DFT results

r2SCAN meta-GGA predicts that the point defect Ta_Ga in ordered Ga₀.₈₇₅Al₀.₁₂₅As (space group F-43m) (ordered-alloy cell, site 4a, As coordination number 4, mean interatomic distance to these As atoms 2.46 Å) has a shortest Ta–As bond length, q = +1 of 2.51 Å, an off-center distance of the Ta dopant, charge state +1 of 0.05 Å, a shortest Ta–As bond length, q = 0 of 2.52 Å and an off-center distance of the Ta dopant, charge state 0 of 0.03 Å.